{"formula": "RbSc3Ta2W2O16", "sg": "No. 13", "case": "(100) surface", "xc": "r2SCAN", "semilocal ionisation energy [eV]": 3.31, "semilocal electron affinity [eV]": -0.52}
{"formula": "NaTlBi2Ti2O8", "sg": "No. 4", "case": "(100) surface, against: CdTe", "xc": "r2SCAN+rVV10", "semilocal ionisation energy [eV]": 4.45, "semilocal electron affinity [eV]": 2.11}